Formula	Case	Functional	Remark	Result
gas-phase abstraction Ni(acac)2 + H → Ni(CH3C(O)CHC(CH2)O)(acac) + H2	acac: acetylacetonate	ωB97M-V//ωB97X-D3(BJ)	-	Eckart tunnelling factor κ at 100 °C for the highest TS 4.7; Eckart tunnelling factor κ at 200 °C for the highest TS 2.6; Eckart tunnelling factor κ at 300 °C for the highest TS 1.9; Eckart tunnelling factor κ at 400 °C for the highest TS 1.6
Σ13 (431)[-111] symmetric tilt grain boundary in bcc V	-	r2SCAN	-	minimum V-V distance 2.25 angstrom
the gas-phase dissociative ionization e⁻ + ScFCl2 → ScFCl⁺ + Cl + 2 e⁻	-	ωB97M-V//ωB97X-D3(BJ)	not checked against measurements	thermochemical threshold at 0 K 12.26 eV
InGaZnO₄ in the amorphous state	O atom (bonded to 2 In and 2 Ga at 1.91 to 2.24 Å), defect-free, quenched sample 2	r2SCAN	such values missed their lab check; a learned potential made the glass	¹⁷O NMR quadrupolar coupling parameter C_Q 2.03 MHz; electric field gradient asymmetry parameter 0.27